Compound, Symmetry, Case, Functional, Remark, Result
bare α-Al2O3(0001), -, "N atom (bonded to H and 2 C) of intact adsorbed pyrrole, coverage 0.73 per nm²", PBEsol ΔSCF on r2SCAN+rVV10 geometries, -, "core-level N 1s binding energy (from the vacuum level of the adsorbate-free surface, calibrated to one measured line) 405.90 eV"
Se-site-doped 2H-WSe2 (P63/mmc) with an atomic ratio As/(Se + As) of 2.08% (6.7×10²⁰ cm⁻³), -, "layered bulk, neutral dopants in a periodic supercell, undoped r2SCAN+rVV10 lattice parameters, without SOC", TASK on r2SCAN+rVV10 geometries, not checked against measurements, number of free holes per dopant 1
isolated neutral H–Ar atom pair, -, "lowest potential curve found, separated-atom asymptote set to zero", scalar-relativistic Hartree-Fock, not checked against measurements, interaction energy (0.25 Å apart) 314.4 eV; interaction energy (0.3 Å apart) 225.4 eV; interaction energy (0.35 Å apart) 166.1 eV; interaction energy (0.4 Å apart) 123.8 eV; interaction energy (0.45 Å apart) 92.91 eV; interaction energy (0.5 Å apart) 70.05 eV
"CH3CH(CH2)NCHCNC(CH2)CH2(ads) → CH3CH(CH2)NCHCNCCH2(ads) + CH2(ads) on δ-Ni2Si(100) with Ni termination, axes b < a < c", -, -, harmonic transition-state theory on rev-vdW-DF2, this method missed its lab check on barriers, "log10 of the forward rate constant in s⁻¹ (200 °C) -1.0; log10 of the forward rate constant in s⁻¹ (300 °C) 1.4; log10 of the forward rate constant in s⁻¹ (400 °C) 3.0; log10 of the backward rate constant in s⁻¹ (300 °C, per site at unit coverages) 8.5"
a-InGaZnO4 obtained at a quenching rate of 270 K ps⁻¹, -, "Zn atom (with a share of the trapped electrons; neighbours O at 1.98, 2.12 and 2.14 Å; nearest metal Zn at 2.57 Å; 1.67 Å from the defect) at an O vacancy (charge 0; the missing O was bonded to 1 In and 2 Zn; nearest metals Zn at 1.7 Å, Zn at 1.7 Å, In at 2.5 Å, Ga at 3.6 Å and Zn at 3.6 Å)", LAK on r2SCAN geometries, such values missed their lab check; a learned potential made the glass, quadrupole coupling C_Q of ⁶⁷Zn -22.8 MHz; field-gradient asymmetry η 0.26
SnCl3⁻ + OAc dissociation channel of gas-phase SnCl3(OAc)⁻, -, -, ωB97M-V//ωB97X-D3(BJ), not checked against measurements, dissociation energy at 0 K 1.84 eV
clean (110) facet of Mo, -, "bis(cyclopentadienyl)dihydridomolybdenum adsorbed on a full inhibitor layer of acetic acid (bound by AcOH → C2H3O* + O* + ½ H2; 3.9 per nm²), less one molecule per cell,, 1.54 nm² supercell, gas pressure 10 Pa", transition-state theory on r2SCAN+rVV10, not checked against measurements; with estimated vibrations, "log10 of the equilibrium fractional coverage by the intact molecule, ignoring reactions (250 °C) -1.2"
bond scission of adsorbed CCN that gives C2* and N* on ruthenium (0001), -, -, optB88-vdW//rev-vdW-DF2, the same calculation in rev-vdW-DF2 missed its lab check, activation barrier from the adsorbed reactant 1.28 eV
reaction Sc(Me-amd)Cp2(g) + 4 Al(CH3)3(g) → Al3Sc(s) + AlCp(g) + CpH(g) + CH3NCCH2(g) + 6 C2H4(g) + HCN(g) + 7 H2(g), -, "Me-amd: N,N'-dimethylacetamidinate", ωB97M(2) with measured sublimation enthalpies and rev-vdW-DF2's formation energy of the solid, the same calculation in ωB97M-V missed its lab check, reaction enthalpy at 298 K 12.54 eV
"vacancy-compensated Nd-doped HfO2 (monoclinic, P21/c) with 6.25% Nd on cation sites and 1.56% vacancies on O sites", -, "fully relaxed, single Hf30Nd2O63 SQS", r²SCAN, not checked against measurements, mean optical permittivity 4.52
TaAl3, I4/mmm, "Al vacancy defect, D0_22 structure, Wyckoff multiplicity 4, site symmetry -4m2", r2SCAN + dilute-defect thermodynamics, this method missed its lab check on diffusion in compounds, effective (Arrhenius) formation energy at 300 °C (stoichiometric crystal) 2.20 eV; effective (Arrhenius) formation energy at 300 °C (0.2 at.% excess Al) 2.67 eV; effective (Arrhenius) formation energy at 300 °C (0.2 at.% excess Ta) 1.84 eV
CrOCl4⁺(g) dissociating from its rearranged geometry to CrOCl3⁺(g) and Cl(g), -, -, ωB97M-V//ωB97X-D3(BJ), not checked against measurements; the double hybrid and the other functionals disagree, dissociation energy at 0 K 1.48 eV
IrYGe, Pnma, "r2SCAN cell and atomic positions, with c > a > b", LAK, -, mean Fermi velocity 4.25 ×10⁵ m/s
"amorphous mixed oxide of indium, gallium and zinc in the atomic proportions 1:2:1", -, "random O atom, without defects", r2SCAN with half a core hole, such values missed their lab check; a learned potential made the glass, "onset of the O K-edge absorption (where the cross-section reaches 0.25 Mb, with 1 eV broadening, calibrated to ZnO's measured peak, mean over the 4 sites where it's bonded to 2 In, 1 Ga and 1 Zn) 532.17 eV; onset of the O K-edge absorption (where the cross-section reaches 0.25 Mb, with 1 eV broadening, calibrated to ZnO's measured peak, mean over the 5 sites where it's bonded to 1 In and 2 Ga) 532.56 eV; onset of the O K-edge absorption (where the cross-section reaches 0.25 Mb, with 1 eV broadening, calibrated to ZnO's measured peak, mean over the 3 sites where it's bonded to 1 In, 2 Ga and 1 Zn) 532.82 eV; onset of the O K-edge absorption (where the cross-section reaches 0.25 Mb, with 1 eV broadening, calibrated to ZnO's measured peak, mean over the 3 sites where it's bonded to 1 In, 1 Ga and 1 Zn) 531.87 eV; centroid of the O K-edge absorption (over 528 to 548 eV, with 1 eV broadening, calibrated to ZnO's measured peak, mean over 32 sites) 538.93 eV; centroid of the O K-edge absorption (over 528 to 548 eV, with 1 eV broadening, calibrated to ZnO's measured peak, lowest of 32 sites) 538.33 eV"
MgO, Fm-3m, interstitial Au, DD-RSH-CAM, "a lower state may be missing; spin-orbit coupling matters here, and is left out; less sure for a partly filled d or f shell; a charge may not be stable; the host's gap may be too wide; the guest may have taken a host atom's site; this method missed its lab check", transition level above valence band (0/-1) 6.63 eV; transition level below conduction band (0/-1) 1.90 eV
"amorphous mixed oxide of indium, gallium and zinc in the atomic proportions 2:1:3", -, "O atom (bonded to 2 In and 2 Zn; 3.20 Å from the defect) at interstitial H (charge -1; as H on metal; nearest metals Zn at 1.6 Å, Zn at 1.9 Å, Zn at 2.8 Å, Zn at 3.0 Å and In at 3.1 Å)", LAK on r2SCAN geometries, such values missed their lab check; a learned potential made the glass; the structure isn't a minimum in HSE06; usually not the lowest form at this charge, quadrupole coupling C_Q of ¹⁷O -2.27 MHz
hydrolysis of the Si-Si bond in Si(OH)3-SiH2OH (a cluster model of silicon) in aqueous solution, -, "+3 explicit H2O, pure H2O, associative", LC-ωPBE-D3(BJ)/SMD//B3LYP-D4, this method missed its lab check, "Gibbs energy of the reactant complex relative to the separated reactants (25 °C) 6.7 kJ/mol; Gibbs energy of the first intermediate relative to the separated reactants (adduct, 25 °C) 85.3 kJ/mol; Gibbs energy of the second intermediate relative to the separated reactants (adduct, 25 °C) 50.1 kJ/mol; Gibbs energy of the third transition state relative to the separated reactants (Si-Si breaks and H transfer, 25 °C) 121.9 kJ/mol; Gibbs energy of the third intermediate relative to the separated reactants (with the bond broken and a new group on the center, 25 °C) 78.9 kJ/mol; Gibbs energy of the fourth transition state relative to the separated reactants (3 H transfers, 25 °C) 86.7 kJ/mol"
"Si0.5Ge0.5(100), with OH on each dimer's Si and H on its Ge, on alternate sides of the row", -, "O atom (in Cl2HMoO2; bonded to Mo; accepting an H bond from O) of reacted MoO2Cl2 (split into Cl2MoO (on Ge and H) and O (on Ge and Si)), coverage 0.82 per nm²", PBEsol ΔSCF on r2SCAN+rVV10 geometries, "its lab check passed, but had no case like this; one random arrangement of the alloy; other products may be lower; less sure, as electrons probably drifted into a level that the hole pulls down", "core-level O 1s binding energy (from the vacuum level of the adsorbate-free surface, calibrated to one measured line) 535.71 eV"
gaseous Sb(OH), -, name: hydroxoantimony, binary-encounter-Bethe (BEB) theory on Hartree-Fock orbitals with an ωB97M-V threshold, not checked against measurements, total electron-impact ionization cross section at 70 eV 6.36 Å²; total electron-impact ionization cross section at 100 eV 5.99 Å²; total electron-impact ionization cross section at 200 eV 4.58 Å²; total electron-impact ionization cross section at 500 eV 2.63 Å²; total electron-impact ionization cross section at 1000 eV 1.58 Å²
polar orthorhombic (Pca21) Hf0.5Zr0.5O2 with Si on 6.25% of the cation sites and uncompensated vacancies on 1.56% of the O sites, -, "stress-free, one quasi-random Hf15Zr15Si2O63 cell, single domain, axis 1 the long one and 3 along the polarization as counted from fluorite", LDA, not checked against measurements, piezoelectric constant e33 -1.43 C/m²; piezoelectric constant e31 -1.02 C/m²; piezoelectric constant e32 -1.28 C/m²; piezoelectric constant e15 -0.16 C/m²; piezoelectric constant e24 0.87 C/m²
monoclinic HfO2(010) between Pt(111) electrodes, -, Hf atom (bonded to 6 O at 1.99 to 2.28 Å; 3.2 Å into the monoclinic HfO2(010) from the electrode's outer plane) in a stack, LAK ΔSCF on r2SCAN geometries, atoms' shifts narrowly missed their lab check; one small model of the interface; the shift's zero is unsure by a few tenths of an eV; the frozen core made Hf's shifts 21% too large in test molecules, core-level Hf 4f binding-energy shift (relative to the mean line 3 to 5.5 Å from the metal in the monoclinic HfO2(010)) -0.84 eV
the Σ49 (9-14)[11-2] symmetric tilt grain boundary in bcc Nb, -, -, PBEsol, not checked against measurements; a lower structure may exist; may depend on the cell's size, work of separation 3.76 J/m²
Sb in place of one Si atom 3.0 Å below the Co/Si-terminated CoSi(100) surface, -, -, r2SCAN+rVV10 on rescaled rev-vdW-DF2 geometries, the same calculation in rev-vdW-DF2 missed its lab check on pure metals; the slab may have a lower magnetic state; the clean slab may be magnetic, "substitution energy (Sb taken from gaseous SbH3 minus 3/2 H2, Si returned to solid Si) 1.36 eV"
water-solvated [Zn(C2H2O2S)(H2O)4] complex, -, "octahedral, singlet, ligand bound by 1 carboxyl O and 1 thiol S; ligand, in any protonation state: thioglycolate", B3LYP-D4/C-PCM with no outer waters, -, O-H bond length of the most positive H 0.971 Å; zero-point energy 361.9 kJ/mol; coordination number of Zn 6